compound	symmetry	experiment	functional	remark	zone-center TO phonon frequency [cm^-1]
tetragonal Na$_3$SbS$_4$	-	-	hybrid DFT (HSE06)	the highest polar mode's	402
trigonal Rb$_2$ZrF$_6$	#164	-	DFT (LDA)	the highest polar mode's	515
rock-salt NaI	-	zone-centre TO phonon = 117 cm⁻¹ (infrared reflectivity oscillator fit)	RPBE	-	85.1
NaCl	-	zone-centre TO phonon = 161 cm⁻¹ (NaCl structure, 298 K, IR reflectivity analysis)	optB86b-vdW	-	174